Calculations on RuPt4 in I4/m with TM yield a calculated bandgap energy of 0.00 eV.